Computed values

r²SCAN run on TiAl3 (titanium trialuminide) (#139), tantalum diffusion via vacancies, replacing aluminum, with an aluminum-site vacancy as its partner (remark: this method missed its lab check; a lower, disordered structure isn't counted; an upper bound) finished: activation energy for diffusion with a frozen-in vacancy concentration = 1.20 eV
r²SCAN run on amorphous In-Ga oxide (In:Ga = 1:5), Ga atom (bonded to 4 O; 3.47 Å from the defect) at an O vacancy (charge 0; the missing O was bonded to 3 Ga; nearest metals Ga at 1.5 Å, Ga at 1.6 Å, Ga at 2.2 Å, Ga at 3.5 Å and Ga at 3.9 Å) (remark: not checked against measurements; a learned potential made the glass; with the core hole its sign may differ) finished: Ga 1s XPS binding energy shift (initial-state approximation) referenced to the mean of all Ga sites in the defect-free film = 0.49 eV, initial-state gallium 1s core-electron binding energy minus that of the same atom without the defect = 0.13 eV
ωB97M-V//ωB97X-D3(BJ) run on gaseous VOBr⁺, cation of: bromooxovanadium finished: spin multiplicity of the ground state = 2
LAK with a full core hole on r2SCAN geometries run on amorphous oxide with a metal composition of In:Ga:Zn = 2:1:2, O atom (neighbours Ga at 2.01 Å (which has 6 O), In at 2.17 Å (6 O), Zn at 2.22 Å (5 O), In at 2.26 Å (5 O)), non-defective cell, melt-quench realization 4, spectrum broadened by 1 eV, photon energies calibrated using the experimental ZnO peak (remark: not checked against measurements; a learned potential made the glass) finished: peak absorption cross section at the oxygen K edge (1st peak out of 2) = 0.99 Mb, oxygen K-edge photoabsorption cross section at peak 2 of 2 = 0.80 Mb
ωB97X-D3(BJ) run on gaseous GaF3(CO)⁺, doublet, in loosely held pieces, cation of: carbonyltrifluorogallium (remark: DFT may falsely share the charge between the ion's pieces) finished: charge on the Ga atom from Hirshfeld population analysis (HPA) = 1.01 e, lowest Hirshfeld partial charge on any F atom = -0.19 e, maximum Hirshfeld atomic charge q_max(F) = -0.02 e, unpaired spin population on gallium from Hirshfeld analysis = 0.01, lowest Hirshfeld spin population on a single F atom = 0.01, most positive spin population of an individual fluorine atom from Hirshfeld analysis = 0.25
transition-state theory on rev-vdW-DF2//r2SCAN+rVV10 run on bare Ru(0001), reaction Ru(chd)(CO)3 → Ru(chd)(CO)2* + CO* (Ru(chd)(CO)3 = tricarbonyl(1,3-cyclohexadiene)ruthenium) at a full inhibitor layer of pyridine (bound by pyridine → pyridine*; 2.5 per nm²), 1.57 nm² cell, gas at 10 Pa (remark: not checked against measurements; from a constrained structure, not a true saddle; the inhibitors move aside, over an unknown barrier; the rate leaves out the wait in a deeper state, so may be far too fast; the top may be a constrained point on the way into the layer; with estimated vibrations) finished: Arrhenius activation energy for reaction from the adsorbed state (250 °C) = 1.28 eV, decadic logarithm of the rate coefficient in s⁻¹ for reaction out of the adsorbed state at 250 °C = -1.7, log10 of the backward rate constant (s⁻¹) at 250 °C = -13.8, log10 γ (γ = reaction probability per collision) at 250 °C = -15.4
r²SCAN run on O vacancy in the vicinity of the a-SiO2/a-HfO2 interface, 1.5 Å into the amorphous SiO2 from interface 1, total charge +2, reaction: H in the O vacancy + H on a nearby anion → the vacancy + H2 (remark: one path at one site in one model; the reactants have a lower arrangement; not checked against measurements) finished: reaction energy, ΔE = -0.24 eV
HSE06 run on beta-gallium oxide (#12), native oxygen interstitial (O_i), charge +1, spin 1/2, about C1 symmetry, nucleus: Ga with 6 O at 1.90 to 2.03 Å, 2.0 Å from the atom with the most spin finished: ⁶⁹Ga nuclear quadrupole coupling eQV_zz/h = -5.48 MHz, asymmetry of the EFG tensor = 0.56, spin density integrated over the atom's Voronoi cell = 0.001 electrons, l = 0 projected spin population in the atom's PAW sphere = -0.001 electrons, PAW-sphere p spin population of the atom = -0.001 electrons, atomic d spin population ρ_d (PAW sphere) = 0.002 electrons
r²SCAN run on amorphous InGaZnO4 of low density (5.53 g/cm³), O atom (bonded to 3 In; 2.77 Å from the defect) at an O vacancy holding one H (charge +1; as H on metal; the missing O was bonded to 3 In and 1 Ga; nearest metals Ga at 1.9 Å, In at 2.5 Å, In at 2.5 Å, In at 2.6 Å and Ga at 3.3 Å) (remark: such values missed their lab check; a learned potential made the glass) finished: C_Q (e²qQ/h) of ¹⁷O = 3.66 MHz, asymmetry η_Q of the quadrupole coupling tensor = 0.55
r²SCAN run on NiAl3 (#62), interstitial oxygen (O_i) (remark: not checked against measurements) finished: defect formation energy relative to the lowest-energy O site at the Al-rich limit where a native defect becomes spontaneous = 0.93 eV, defect formation energy relative to the lowest-energy O site at the Ni-rich limit where a native defect becomes spontaneous = 0.00 eV, formation energy above that of the most favorable O site, for chemical potentials at the middle of their allowed range = 0.00 eV
r²SCAN run on Cl-segregated Mo(110)/Ti(0001) coincidence interface, lowest-energy interstitial site, 1 solute atom per 1.05 nm², 15:14 surface-cell match, 0.4° rotation, Ti strains of 1.4% and -0.6% (remark: not checked against measurements; an idealized interface, with no sites tried inside the Ti; the partner has distorted; an atom of the other material was displaced) finished: ΔE_seg (bulk Mo substitutional reference, negative = exothermic segregation) = -4.40 eV
LDA run on polar orthorhombic (Pca2_1) ZrO2, V on 12.5% of cation sites, compensating cation vacancies on 3.12% of cation sites, unstressed, one Zr27V4O64 special quasi-random structure, single-domain, long axis labelled 1, positive 3 along the polarization relative to the fluorite parent phase (remark: not checked against measurements) finished: elastic constant C11 = 282 GPa, elastic constant C22 = 328 GPa, elastic constant C33 = 333 GPa, elastic constant C23 = 123 GPa, elastic constant C13 = 96 GPa, elastic constant C12 = 123 GPa
ωB97M-V//ωB97X-D3(BJ) run on gaseous GeHI3, name: triiodogermane finished: first vertical ionization energy = 9.58 eV
ωB97X-D3(BJ) run on gaseous BCl3(NH3)⁺, doublet, cation of: amminetrichloroboron finished: shortest distance from the central boron atom to a ligand chlorine atom = 1.746 Å, maximum B–Cl distance (central atom to ligand) = 1.871 Å, distance between B and N = 1.585 Å, smallest ∠(Cl–B–Cl) = 85 deg, widest angle at boron between two B–Cl bonds = 119 deg, min ∠Cl-B-N = 110 deg
r²SCAN run on an extra Zn atom in amorphous SiO2 of low density, charge +1, mean over cells' lowest sites (remark: this method missed its lab check; the glass is a bond-switching model) finished: d_NN of Zn = 2.21 Å
PBEsol ΔSCF on r2SCAN+rVV10 geometries run on H-terminated Si(100)-(2×1) (one H per dimer atom), Si atom (in Cl5Si2; bonded to 3 Cl and Si) of the adsorbed product of the step Si-H* + Si2Cl6 → Si-Si(SiCl3)Cl2* + HCl (SiCl3 = trichlorosilyl), coverage 0.85 × 10¹⁴ cm⁻² (remark: not checked against measurements; the product may have lower forms) finished: chemical shift ΔE_b of the silicon 2p3/2 binding energy relative to silicon bonded to 3 chlorine atoms and to silicon in Si2Cl6 vapour = -1.78 eV
PBEsol + transition-state theory with r2SCAN vibrations run on surface monovacancy on fcc Cu(311), ideal bulk termination (remark: the same calculation in r2SCAN missed its lab check on pure metals' adatoms) finished: base-10 logarithm of the defect diffusion coefficient (cm²/s) across [0-11] at 300 °C = -8.9, log10[δ_s D_s (cm³/s)] across [0-11] at T = 100 °C = -25.4, log10[δ_s D_s (cm³/s)] across [0-11] at T = 300 °C = -19.5, log10[δ_s D_s (cm³/s)] across [0-11] at T = 400 °C = -17.8
transition-state theory with Eckart tunneling on ωB97M-V//ωB97X-D3(BJ) run on the gas-phase reaction MoOF4 + SiCl(OSiH3)3 → MoOClF3 + SiF(OSiH3)3, second reactant: a molecular model of a chloride; surface modeled: silica (remark: not checked against measurements) finished: high-pressure-limit log₁₀(reaction efficiency per collision) at 100 °C = -15.4, high-pressure-limit log₁₀(reaction efficiency per collision) at 200 °C = -13.6, high-pressure-limit log₁₀(reaction efficiency per collision) at 300 °C = -12.4, high-pressure-limit log₁₀(reaction efficiency per collision) at 400 °C = -11.5
CCSD(T)//ωB97X-D3(BJ) run on gas-phase dissociative ionization e⁻ + BEt3 → BEt2 + C2H5⁺ + 2 e⁻ (remark: not checked against measurements) finished: thermochemical onset at 0 K = 12.35 eV
transition-state theory on r2SCAN+rVV10 run on bare NiSi(010) surface, indexed in Pnma with b as the shortest axis, reaction [C4H9S]* + HfCl4 → Cl* + [C4H9S]HfCl3 at a full inhibitor layer of butanethiol (bound by BuSH → C4H9S* + H*; 4.4 per nm²), less one molecule per cell,, A = 1.13 nm², P = 10 Pa (remark: not checked against measurements; from a constrained structure, not a true saddle; the reference layer relaxed to a lower form; the separated products may be too high; the slab has a lower form; with estimated vibrations) finished: log10 of the net turnover frequency in s⁻¹ at 150 °C, neglecting competing reactions = -5.9, log10 of the net turnover frequency in s⁻¹ at 250 °C, neglecting competing reactions = -2.0, log10 of the net turnover frequency in s⁻¹ at 350 °C, neglecting competing reactions = -0.6
scalar-relativistic PBE0 run on free pair of neutral magnesium and antimony atoms, zero of energy at infinitely separated atoms, lowest electronic state obtained (remark: not checked against measurements; the basis may hold a barely bound electron too tightly) finished: interatomic potential at 0.4 Å = 2200.0 eV
r²SCAN run on amorphous oxide with a metal composition of In:Ga:Zn = 1:1:4, O atom (bonded to 1 In, 1 Ga and 2 Zn; 2.94 Å from the defect) at interstitial H (charge -1; as H on metal; nearest metals In at 1.8 Å, Ga at 2.4 Å, Zn at 2.6 Å, Zn at 2.7 Å and Ga at 3.3 Å) (remark: not checked against measurements; a learned potential made the glass; usually not the lowest form at this charge; without the cell's charged background, about 0.2 eV higher per unit of positive charge; with the core hole its sign may differ) finished: O 1s XPS binding energy shift (initial-state approximation) referenced to the mean of all O sites in the defect-free film = 0.74 eV, initial-state oxygen 1s core-electron binding energy minus that of the same atom without the defect = 0.00 eV
PBE0-D3(BJ) on r2SCAN+rVV10 geometries run on organosilicate glass (SiCOH) with 25% of the bridging O atoms replaced by CH2 (Si32C16O48H32 supercell), one Kr atom, at the minimum-energy site of one simulation cell, centre 3.05 Å from the closest atom of the guest-free glass, closest contact Kr···H = 3.11 Å (remark: not checked against measurements; the glass is a bond-switching model) finished: dissolution energy (referenced to the free gas, negative if favorable) = -0.32 eV
rev-vdW-DF2 run on Mo(N(CH3)2)3 adsorbed on Si-terminated tetragonal MoSi2(112) (remark: this method missed its lab check) finished: formation energy referenced to solid Mo and gas-phase CH4, NH3 and H2 = 3.01 eV
HISS run on interstitial F in amorphous In-Ga-Zn oxide (In:Ga:Zn = 10:1:1), Fermi level at the conduction band minimum, against ½F2 (remark: a learned potential made the glass; not checked against measurements) finished: standard deviation of the formation energy over sites, charge state -1 = 0.36 eV
r2SCAN-D4//ωB97X-D3(BJ) run on gas-phase dissociative electron attachment e⁻ + Mo(NtBu)Br2 → MoBr2⁻ + NtBu (remark: not checked against measurements) finished: thermochemical onset at 0 K = 2.32 eV
a collision-limit estimate on ωB97M-V//PBE0-D3(BJ) run on gas-phase reaction Co(C5Me5)2 → Co(C5Me5) + C5Me5 (remark: not checked against measurements; a ground state's spin is unsure) finished: log10(k∞,max/s⁻¹) at 200 °C = -20.7, log10(k∞,max/s⁻¹) at 300 °C = -13.4, log10(k∞,max/s⁻¹) at 400 °C = -8.3
HSE06 run on F_O in amorphous In-Ga-Zn-O (In:Ga:Zn = 2:1:1), O site originally coordinated by two Zn at 1.91 and 1.95 Å and two In at 2.18 and 2.28 Å (remark: a learned potential made the glass; not checked against measurements; one site in one model) finished: incorporation energy of ½F2 into the O vacancy (initial charge 0, final charge +1, Fermi energy at the CBM, negative if exothermic) = -4.77 eV, incorporation energy of ½F2 into the O vacancy (initial charge +2, final charge +1, Fermi energy at the CBM, negative if exothermic) = -4.55 eV
PBEsol + defect scattering theory run on Al3Sc (scandium trialuminide) (#221), molybdenum replacing scandium (MoSc) (remark: not checked against measurements) finished: specific residual resistivity (dilute limit) = 13.8 μΩ cm per at.%
LAK run on PdBaAs2 (#63), relaxed using the r2SCAN functional, c the shortest axis and b the longest finished: ρλ along the a axis at constant λ = 20.3 ×10⁻¹⁶ Ω m², product of bulk resistivity and electron mean free path for current along b, with constant mean free path = 73.9 ×10⁻¹⁶ Ω m², ρ₀λ product along c (constant mean free path approximation) = 15.8 ×10⁻¹⁶ Ω m², product of bulk resistivity and electron mean free path ρ_0λ (constant λ, conductivity averaged over directions) = 23.8 ×10⁻¹⁶ Ω m²
a collision-limit estimate on r2SCAN-D4//PBE0-D3(BJ) with Lindemann falloff run on gas-phase reaction WO2I2 → WO2I + I (remark: not checked against measurements) finished: log10 of the upper limit to the rate constant in s⁻¹ at 300 °C in 100 Pa of N2 = -13.2
r²SCAN run on alpha-silicon nitride, interstitial potassium (K_i) (remark: this charge state isn't settled) finished: nearest-neighbor K-N distance (charge state -1) = 2.44 Å